First-principles data

Q: What does revTPSS give for NiAs-type MgSe?
A: The cell volume per atom is 20.6 A^3/atom.